Q: What does hybrid DFT (HSE06) give for Pd2Ni6N(111) (space group Fm-3m) (film thickness 12.7 Å)?
A: The computed band gap is 0.00 eV.

Q: What does DFT (r2SCAN) give for a neutral H interstitial in RhZn15 (space group P312) (48-atom cell)?
A: The largest shift of a host atom is 0.127 Å.